According to r2SCAN+rVV10, a 3-atom Fe nanocluster on β-Si3N4(10-10) whose surface holds 4.5 NH2 and 4.5 NH per nm² (lowest form found, unreacted with the surface) (remark: this method missed its lab check; may include a change of the surface itself; an atom lies within the surface; rests on an intact structure that is metastable against reacting with the surface) has a detachment energy of one atom to an isolated adatom of 1.99 eV.
According to TASK on r2SCAN+rVV10 geometries, a short-circuited ZrN(111)/ZrO2(001)/ZrN(111) capacitor with a polar Pca2_1 film and Zr-terminated electrodes (8 cation planes thick, rock-salt ZrN strained to fit the film, abrupt single-domain model, polarization counted from cubic fluorite) (remark: the same calculation in HSE06 missed its lab check; the electrode is strained by up to 6.2%; a band edge is near the Fermi level in r2SCAN+rVV10, so carriers may spill into the film; electrons in the film probably pin an interface's barrier) has an electron injection barrier at the electrode from which the polarization points away of 0.93 eV and an n-type SBH (polarization into the interface) of 0.09 eV.
According to rev-vdW-DF2, F–Si bond cleavage in adsorbed SiF on Ir(100), leaving F* and Si* (remark: this method missed its lab check) has an activation energy from the adsorbed reactant of 2.31 eV.
At the r2SCAN+rVV10 level, the InP(110) surface carrying 24.5 adsorbed oxygen atoms per nm², with no adsorbates beforehand (1.47 nm² cell) (remark: a rebuilt layer, which a real surface needn't reach) shows a ⟨q_Bader⟩ before modification, lifted surface P bonded to 4 added O of -0.82 e and a mean net Bader charge after modification, lifted surface P atoms bonded to 4 added O atoms of 3.86 e.
At the HSE06 on r2SCAN+rVV10 geometries level, ZrSSe on ZrS2 with the S plane at the interface (S-Zr-Se upward), AbC BcA stacking (sites lettered from the bottom, anions in capitals, strained to a common lattice) (remark: not checked against measurements) shows an E_VBM(Γ) − E_vac (top side) of -6.408 eV, a layer-projected weight of the valence band maximum (VBM) on layer 1 from the bottom of 0.00 %, a layer-projected weight of the valence band maximum (VBM) on layer 2 from the bottom of 100 %, an energy of the conduction band bottom at M with the top-side vacuum level set to zero of -5.217 eV, a fraction of the CBM probability density in layer 1 from the bottom of 59 % and a fraction of the CBM probability density in layer 2 from the bottom of 41 %.
According to HSE06-D3(BJ)//r2SCAN+rVV10, the etch step *Hf + *OH + HF(g) + HF(g) → *Hf-F + HF(g) + H2O(g) (HF turning OH into H2O, with a second HF as the proton's relay) on OH-covered amorphous HfO2 (6.7 nm⁻²) (1.19 nm² cell) (remark: not checked against measurements; one patch of a glass that a learned potential made) has an E_ads of both molecules together before reaction (negative if bound) of -1.42 eV, a reaction energy from the separated reactants to the separated products of 0.49 eV, a reaction energy ΔE = E(separated products) − E(separated reactants), best site found of -0.72 eV and a reaction energy from the separated reactants to the adsorbed products, before desorption of -1.38 eV.
At the optB88-vdW//rev-vdW-DF2 level, the CC(O)CHC(O)O/Pt(111) adsorption system (remark: the same calculation in rev-vdW-DF2 missed its lab check) shows an energy of formation from CH4(g), H2O(g) and H2(g) of 6.88 eV.
According to DD-PBE0 + transition-state theory with r2SCAN prefactors, H interstitial in amorphous In-Ge-O (In:Ge = 5:1) (155-atom sample no. 4) (remark: a learned potential made the glass; the activation energy is too high, to judge by measurements on In-Ga-Zn oxides) has a log D (base 10, D in cm²/s) for the +1 charge state at 100 °C of -17.0, a log D (base 10, D in cm²/s) for the +1 charge state at 200 °C of -13.8, a log D (base 10, D in cm²/s) for the +1 charge state at 300 °C of -11.7 and a log D (base 10, D in cm²/s) for the +1 charge state at 400 °C of -10.2.
According to PBEsol ΔSCF on r2SCAN+rVV10 geometries, a Cl atom (in Cl3Ti; bonded to Ti; one of 3 alike) of the adsorbed product of the step O-H* + TiCl4 → O-TiCl3* + HCl on TiN(111) with a complete O monolayer at the would-be N positions and 1/3 ML of H bound to O (coverage 1.08 per nm²) (remark: not checked against measurements; an idealized termination; the product may have lower forms) has a Cl 2p3/2 BE shift (after adding the work function of the surface without adsorbates, reference: Cl attached to Ti in TiCl4 vapor) of -4.52 eV.
At the HSE06 on r2SCAN geometries level, an In atom (with a share of the trapped electrons; neighbours O at 2.18, 2.23, 2.25 and 2.60 Å; nearest metal In at 3.07 Å; 1.58 Å from the defect) at an O vacancy with one H 2.2 Å away (charge -1; as H on metal; the missing O was bonded to 2 In and 1 Zn; the metals nearest to the vacant site are In at 1.6 Å, In at 1.8 Å, Zn at 2.3 Å, In at 3.2 Å and In at 3.3 Å) in amorphous indium zinc oxide with an atomic In:Zn ratio of 1:1 (remark: such values missed their lab check, which had only other elements; a learned potential made the glass; the structure isn't a minimum in HSE06; it may ionize in a larger cell; metals trap two of the electrons, and in HSE06 such forms are almost never as stable as charge +1) shows a ¹¹⁵In quadrupolar coupling constant C_Q of -270 MHz and an asymmetry ηQ of the quadrupole coupling tensor of 0.57.
According to r2SCAN meta-GGA, a free-standing 2.05 nm diameter [110] nanowire of Au (Fm-3m) (55 atoms per repeat) has an average change in bond distances from the unrelaxed bulk cut to the optimized geometry of -0.5 % and a max. NW cross-sectional width (nucleus to nucleus) of 19.8 Å.
According to HSE06 + one-dimensional multiphonon theory, B_{C}-v_{Si} in 4H-carborundum (P63mc) (on the hexagonal site of Si and the quasi-cubic site of C, net spin 2 μB at charge -1 and 1 μB at charge -2) (remark: the same atoms are lower as another defect; the carrier changes its orbital on the way; from an extrapolated curve; such values missed their lab check badly, and real capture can be far faster) has an electron capture cross-section σn at 300 K via direct multiphonon emission, defect charge q = -1 before capture of 1.4e-18 cm², an electron capture cross-section σn at 150 K via direct multiphonon emission, defect charge q = -1 before capture of 3.2e-19 cm², an electron capture cross-section σn at 450 K via direct multiphonon emission, defect charge q = -1 before capture of 3.3e-18 cm², an electron trapping coefficient at 300 K via direct multiphonon emission, trap charge state -1 prior to capture of 2.8e-11 cm³/s and a local Arrhenius activation energy of the electron-capture cross-section σn at about 300 K, trap charge -1 before capture of 0.05 eV.
At the HISS level, N on O's site near the interface of Al2O3 on Al0.25Ga0.75N(0001) (1.7 Å into the amorphous Al2O3 from interface 2, the N face, (000-1), of Al0.25Ga0.75N against Al2O3, at a site bonded to 3 Al) (remark: one site in one model; includes a wider rearrangement of the stack; not converged with the cell's size; the same calculation in HSE06 missed its lab check) shows a (+3/+2) charge transition level above the VBM of Al0.25Ga0.75N of 0.27 eV and a (+2/0) charge transition level above the VBM of Al0.25Ga0.75N of 1.16 eV.
At the LAK ΔSCF on r2SCAN geometries level, a Ga atom (with a share of the trapped electrons; neighbours O at 1.92, 2.02 and 2.03 Å; nearest metal Zn at 2.49 Å; 3.87 Å from the defect) at an O vacancy holding one H (charge -1; as H on metal; the missing O was bonded to 2 Ga and 1 Zn; nearest metals Ga at 1.7 Å, Zn at 2.0 Å, Ga at 2.5 Å, Zn at 3.0 Å and Ga at 3.1 Å) in amorphous gallium zinc oxide with an atomic Ga:Zn ratio of 2:1 (remark: not checked against measurements; a learned potential made the glass; metals trap two of the electrons; without the cell's charged background, about 0.2 eV higher per unit of positive charge) shows a ΔEB(Ga 2p) with respect to the pristine-film Ga average of -0.66 eV.
According to RPBE//rev-vdW-DF2, Al(CH3)3* → Al(CH3)2* + CH3* on Al-terminated θ-CuAl2(001) with 6.8 preadsorbed I atoms per nm² (1.46 nm² cell) (remark: the surface itself rearranges; the layer rearranges into a higher form than its reference, and a lower one may exist; only an estimate, as no saddle converged; it binds differently on the clean surface) has an ETS(covered) − ETS(clean), both relative to the gas phase of 1.31 eV.
According to r2SCAN with HSE06 band edges + a polaron self-interaction correction, a Hf_{In} center in ordered In0.5Al0.5P (P-4m2) (remark: spin-orbit coupling matters here, and is left out; less sure for a partly filled d or f shell; this method missed its lab check) has a trap level Et − Ev (+1/0) of 1.67 eV and a donor ionization energy (+1/0) of 0.60 eV.
According to DD-RSH-CAM, a N_{O} center in trigonal yttrium oxide fluoride (remark: this charge state isn't settled) has a nearest-neighbour N–Y distance, charge state 0 of 2.30 Å and a distance of the N atom from the lattice site, charge 0 of 0.06 Å.
According to HSE06 hybrid DFT, a Ni_{Si} center in zinc-blende Si0.5Ge0.5 (an ordered alloy, charge -1, spin 1/2, about Cs symmetry, nucleus: Ge with 4 Si at 2.40 Å, 6.1 Å from the atom with the most spin, mean of 2 alike) (remark: not the lowest state that a search found; not HSE06's ground state; the isotropic part lacks core polarization) has a ⁷³Ge A-tensor principal component with the smallest absolute value of -6.35 MHz, a germanium-73 hyperfine tensor eigenvalue with the middle absolute value of -6.57 MHz and a germanium-73 hyperfine interaction along the principal axis of strongest coupling of -9.12 MHz.
According to HSE06 on r2SCAN geometries, an O atom (bonded to 1 In and 2 Zn; 3.53 Å from the defect) at an O vacancy (charge 0; the missing O was bonded to 2 In, 1 Ga and 1 Zn; nearest metals Ga at 1.6 Å, In at 1.9 Å, Zn at 2.3 Å, In at 2.7 Å and Ga at 3.0 Å) in amorphous mixed oxide of indium, gallium and zinc in the atomic proportions 1:1:2 (remark: such values missed their lab check; a learned potential made the glass; includes a lasting rearrangement of the glass) has a ¹⁷O quadrupole coupling constant (C_Q) of 4.59 MHz.
At the GGA-PBEsol level, the band of the antisymmetric deformation of SiH3 bonded to Si (2 modes per cell) at the reacting site after the step Si2H6(g) → Si2H5* + H* (at two neighbouring top atoms (bare Si and bare Si)) on otherwise hydrogen-terminated Si(111) surface (1.2 nm² cell) (remark: not checked against measurements; the product may have lower forms; rough, from few k-points) shows an IR band intensity per simulation cell (sum over both field directions parallel to the surface) of 62 km/mol.
According to HSE06+D3(BJ)//r2SCAN+rVV10, a single In atom adsorbed on monolayer 1T-SnS2 (unreacted with the surface) (remark: the same calculation in r2SCAN+rVV10 missed its lab check) has an Eb = E_slab + E_atom − E_slab+atom of 2.34 eV.
According to RPBE//rev-vdW-DF2, I2 adsorbed on Si-terminated RhSi(011) (MnP type, axes b < a < c) carrying 8.8 preadsorbed Cl per nm² (1.58 nm² cell) (remark: the same calculation in rev-vdW-DF2 missed its lab check on clean surfaces; an adsorbed state may be short-lived) has an E_ads − E_ads(clean surface), positive if weaker of 1.22 eV.
At the RPBE//rev-vdW-DF2 level, atomic Si adsorbed on Si-terminated IrSi(011) (axes b < a < c) precovered with 7.6 Si per nm² (1.57 nm² cell) (remark: the same calculation in rev-vdW-DF2 missed its lab check on clean surfaces) shows a ΔE_form (ref. SiH4(g) and H2(g)) of -0.20 eV and an E_ads − E_ads(clean surface), positive if weaker of 0.31 eV.
At the level of a mean-field microkinetic model on rev-vdW-DF2 (worse than guessing on published processes), thermal ALD of ScSi on Sc/Si-terminated ScSi(010) (axes c < a < b) from ScBr3, then SiH3N(CH3)2 (doses: 10 Pa for 2 s then 100 Pa for 10 s, with 5 s purges) (remark: this model missed its lab check; the model has no silicide that is richer in Si; no growth of ScSi, with solid C favoured; that may be false, as this functional puts deposition too far uphill) shows a net growth per cycle (GPC) of Sc at 400 °C of 0.00 atoms/nm².
According to TASK on r2SCAN geometries, F-43m InP with [As_P] = 1.2×10²¹ cm⁻³ (6.25% of P sites) (periodic array of neutral dopants, at the undoped r2SCAN+rVV10 lattice, no spin-orbit coupling) (remark: not checked against measurements) has a host-core-aligned shift of the valence band maximum (VBM) with doping of 0.034 eV, a band-unfolding weight of the VBM state of 99 %, a projection of the VBM state onto As of 6.0 %, a ΔE_CBM (doped minus undoped, host cores aligned) of -0.006 eV, a Bloch spectral weight of the CB edge of 100 % and a fraction of the conduction band edge state on arsenic of 2.8 %.
According to B2GP-PLYP-D3(BJ)//ωB97X-D3(BJ), the gas-phase ion-pair formation e⁻ + GeF(hmds) → Ge(hmds)⁺ + F⁻ + e⁻ (hmds: bis(trimethylsilyl)amido) (remark: not checked against measurements) has a reaction threshold energy from thermochemistry at 0 K of 7.81 eV.
At the DLPNO-CCSD(T)/CBS//B3LYP-D4 plus ωB97M-V/SMD solvation level, the aqueous reaction HOCl + SiH(OH)2(SiH3) → HCl + SiH(OH)2(OSiH3) (undissociated molecules at 1 mol/L in pure water, no explicit solvent) (remark: checked against only a few measurements) shows a reaction free energy at 25 °C of -468.8 kJ/mol.
At the PBEsol ΔSCF on r2SCAN geometries level, Si on B's site next to interstitial H in cubic BAs (F-43m) (charge 0, atom: As with 3 B at 2.07 Å and 1 Si at 2.43 Å, 2.4 Å from the defect) (remark: such values missed their lab check; one k-point can split like atoms by about 0.3 eV) shows an As 3d core-level shift relative to the perfect crystal of -0.33 eV.
At the transition-state theory on r2SCAN+rVV10 level, the reaction O-SiH2Me* + O3 → O-SiHMe(OOOH)* (oxidant's insertion; following O-H* + SiH3Me → O-SiH2Me* + H2; the grafted Si is bonded to one O of the surface) on α-cristobalite SiO2(101) with 4.9 single Si-OH groups per nm² (1.63 nm² cell) (remark: not checked against measurements; one determinant describes ozone poorly) shows a log10(rate/s⁻¹) per free site from the gas at 1 Torr, 100 °C of 3.4, a log10(rate/s⁻¹) per free site from the gas at 1 Torr, 200 °C of 2.9, a log10(rate/s⁻¹) per free site from the gas at 1 Torr, 300 °C of 2.7, a log10(rate/s⁻¹) per free site from the gas at 1 Torr, 400 °C of 2.5, a log10[k(100 °C)/s⁻¹], starting from the adsorbed state of 9.1 and a log10[k(200 °C)/s⁻¹], starting from the adsorbed state of 9.5.
According to r2SCAN+rVV10, a Si_3≡C• defect near the interface of SiO2 on the polar faces of 4H-SiC (0.8 Å into the 4H-SiC from interface 2, the C face, (000-1), of 4H-SiC against SiO2, total charge 0, reaction: C-H + HF → C-F + H2) (remark: one path at one site in one model; an end point may not be fully relaxed; not checked against measurements) has a forward activation energy of 4.99 eV, an activation energy for the reverse reaction, Ea,r of 2.86 eV and a reaction energy of 2.13 eV.
At the G0W0@ωB97X-D3(BJ)//ωB97X-D3(BJ) level, gaseous WBr4 (name: tungsten tetrabromide) (remark: not checked against measurements) shows an IE of occupied level 1, numbered from the top with degenerate levels merged of 8.1 eV, an IE of occupied level 2, numbered from the top with degenerate levels merged of 10.8 eV, an IE of occupied level 3, numbered from the top with degenerate levels merged of 11.0 eV, an IE of occupied level 4, numbered from the top with degenerate levels merged of 11.8 eV, an IE of occupied level 5, numbered from the top with degenerate levels merged of 12.1 eV and an IE of occupied level 6, numbered from the top with degenerate levels merged of 12.8 eV.
According to PBE0-D3(BJ)//ωB97X-D3(BJ), the electron-impact appearance of Cl⁺ from gaseous WCl5(thf), with neutral WCl4(thf) and 2 e⁻ as co-products (thf: tetrahydrofuran) (remark: not checked against measurements) has a reaction threshold energy from thermochemistry at 0 K of 15.80 eV.